DFT results

interstitial O near the a-ZrO2/a-Al2O3 interface, within the a-Al2O3 film, 1.5 Å away from interface no. 1, (1 Al, 3 Zr)-coordinated at net charge +2, (3 Al, 1 Zr)-coordinated at net charge -2 by TASK (remark: one site in one model; the glass itself may hold the carrier; includes a wider rearrangement of the stack; not converged with the cell's size; the same calculation in HSE06 missed its lab check) -> (0/-2) charge transition level above the VBM of amorphous ZrO2 0.60 eV